crystal  space group  theory  states at Fermi level with spin-orbit coupling [per eV per atom]
La5Pd2Au5  C2/m  DFT (r2SCAN)  0.58